Computed values

1. YbKS2 [P63/mmc]: DFT-HSE06 (remark: doubtful: two programs disagree under PBEsol; 4f levels left out) computed E_gap 3.39 eV